First-principles data

According to DFT-r2SCAN, κ-Co$_{3}$AlC(1 1 1) (terminated by C over Co$_{3}$Al) has a work function of 5.26 eV.

At the r2SCAN with HSE06 band edges level, Co at the Sc position in SrCuScSe$_{2}$S (No. 63) shows a transition level above valence band (0/-1) of 0.07 eV and a transition level below conduction band (0/-1) of 1.54 eV.

At the DFT-r2SCAN level, Nb$_{3}$VS$_{6}$ (No. 182) shows a magnetic moment of 0.00 μB/atom.

According to r2SCAN with HSE06 band edges, a vacancy on the Ga sublattice in gallium orthoniobate (No. 12) (in the growth limit that most favours this defect) has a formation energy with Fermi level at valence band top (charge +2) of 2.60 eV, a formation energy with Fermi level at valence band top (charge +1) of 3.81 eV, a formation energy with Fermi level at valence band top (charge 0) of 5.69 eV and a formation energy with Fermi level at valence band top (charge -3) of 11.46 eV.